Computed values

Within DFT-r2SCAN, a palladium substitutional on zirconium in monoclinic ZrO2 (charge 0) is found to have a Bader effective charge of an individual Zr atom at a distance of 3.3 Å from the defect center of 2.66 e, a q_Bader(Zr) averaged over 2 atoms 3.4 Å from the defect center of 2.66 e, a Bader effective charge of an individual O atom at a distance of 3.5 Å from the defect center of -1.30 e, a Bader effective charge of an individual Zr atom at a distance of 3.6 Å from the defect center of 2.67 e, a Bader effective charge of an individual Zr atom at a distance of 3.7 Å from the defect center of 2.65 e and a Bader effective charge of an individual O atom at a distance of 3.7 Å from the defect center of -1.30 e.